First-principles data

crystal; space group; system; method; remark; result
Al4PAs2Sb; Pmm2; +1.6% uniaxial strain along [100]; PBE+D4; -; "strain energy 1.939 meV atom⁻¹; longitudinal stress in uniaxial tension (+) or compression (−) 1.622 GPa"
cubic lanthanum aluminium oxide; Pm-3m; -0.5% biaxial strain in the (001) plane; GGA-PBEsol; -; "strain energy 0.714 meV atom⁻¹; mean biaxial stress (tension positive) -2.069 GPa"
molybdenum sulfoselenide (MoSeS); C2/m; -1% biaxial strain in the (100) plane; GFN1-xTB (tight binding); doubtful: it relaxed to a cell whose proportions differ from the given one's by over 8%; "strain energy 2.022 meV atom⁻¹; mean biaxial stress (tension positive) -1.741 GPa"
ordered Sn0.25Si0.75C; P3m1; -3% biaxial strain in the (0001) plane; GFN1-xTB (tight binding); -; "strain energy 34.66 meV atom⁻¹; mean biaxial stress (tension positive) -16.48 GPa"
HfWO4; P21; +3% biaxial strain in the (001) plane; PET-MAD-S 1.6 (machine-learned potential); -; "strain energy 23.43 meV atom⁻¹; mean biaxial stress (tension positive) 11.24 GPa"
ordered W0.5Mo0.5S2; -; two-dimensional structure, +2% uniaxial strain in its plane, at right angles to a shortest lattice vector, other dimensions held; GGA-PBEsol; -; "strain energy 4.448 meV atom⁻¹; in-plane uniaxial stress (+ tensile, − compressive) 2.680 N/m"
dipotassium nickel tetrafluoride (K2NiF4); I4/mmm; +4.5% shear strain between [100] and [001]; SevenNet-0 (machine-learned potential); -; "strain energy 1.542 meV atom⁻¹; shear stress τ 0.710 GPa"
Li3Ag3Sn2; Pmm2; -2% biaxial strain in the (001) plane; PET-OMAD-S (machine-learned potential); -; "strain energy 5.718 meV atom⁻¹; mean biaxial stress (tension positive) -2.567 GPa"
KTlCr2F6; Fm-3m; +3% biaxial strain in the (001) plane, other dimensions held; GGA-PBEsol; doubtful; strain energy 11.75 meV atom⁻¹
SnGeSi4; P3m1; -0.75% uniaxial strain along [1-100]; GFN1-xTB (tight binding); -; "strain energy 0.358 meV atom⁻¹; longitudinal stress in uniaxial tension (+) or compression (−) -0.643 GPa"
MgCd2ZnO4; P3m1; -3% biaxial strain in the (0001) plane; MACE-MPA-0+D3(BJ) (machine-learned potential); -; "strain energy 11.36 meV atom⁻¹; mean biaxial stress (tension positive) -4.461 GPa"
In3N2P; Cm; +5.4% shear strain between [001] and [010]; MACE-MPA-0 (machine-learned potential); -; "strain energy 4.879 meV atom⁻¹; shear stress τ 1.547 GPa"
ordered Hf0.5Zr0.5O2; I-4m2; +1.5% shear strain between [110] and [001]; optB88-vdW; -; "strain energy 0.215 meV atom⁻¹; shear stress τ 0.329 GPa"
tetranickel nitride (Ni4N); P-43m; +2% biaxial strain in the (001) plane, other dimensions held; PET-MAD-S 1.6 (machine-learned potential); -; "strain energy 9.541 meV atom⁻¹; mean biaxial stress (tension positive) 6.954 GPa"
ordered Sc0.4In0.2Ga0.4N; R-3m; +2.25% biaxial strain in the (0001) plane; LDA; -; "strain energy 15.43 meV atom⁻¹; mean biaxial stress (tension positive) 10.52 GPa"
Si2GeO6; C222; +3% biaxial strain in the (100) plane, other dimensions held; CHGNet 0.3.0 (machine-learned potential); -; "strain energy 17.26 meV atom⁻¹; mean biaxial stress (tension positive) 6.089 GPa"
moly disulfide (MoS2); -; two-dimensional structure, +4% biaxial strain in its plane; LAK; -; "strain energy 45.70 meV atom⁻¹; avg. in-plane σ2D (tension > 0) 5.708 N/m"
ordered Sn0.5Ge0.5Sb2Te4; -; two-dimensional structure, +1% uniaxial strain along a shortest lattice vector; PET-MAD-S 1.6 (machine-learned potential); -; "strain energy 0.445 meV atom⁻¹; in-plane uniaxial stress (+ tensile, − compressive) 0.621 N/m"
Sr2HgCrS4; P4/mmm; +1.5% shear strain between [001] and [100]; MACE-MPA-0 (machine-learned potential); -; "strain energy -0.966 meV atom⁻¹; shear stress τ -0.183 GPa"
BiRuO3; R3c; +0.75% uniaxial strain along [0001]; SevenNet-l3i5 (machine-learned potential); -; "strain energy 0.137 meV atom⁻¹; longitudinal stress in uniaxial tension (+) or compression (−) 0.456 GPa"
In3Ga2PAs4; Imm2; +6.75% shear strain between [001] and [010]; optB88-vdW; -; "strain energy 14.17 meV atom⁻¹; shear stress τ 2.537 GPa"
anhydrite (CaSO4); Cmcm; -4.5% biaxial strain in the (010) plane; LDA; -; "strain energy 30.03 meV atom⁻¹; mean biaxial stress (tension positive) -9.659 GPa"
ordered Na0.5Li0.5S; P63/mmc; +2.25% biaxial strain in the (0001) plane, other dimensions held; HSE; doubtful: it includes the strain energy of another functional's geometry; strain energy 7.251 meV atom⁻¹
Li2MnF4; Cmmm; +2% biaxial strain in the (001) plane; MACE-MPA-0 (machine-learned potential); -; "strain energy 3.063 meV atom⁻¹; mean biaxial stress (tension positive) 2.003 GPa"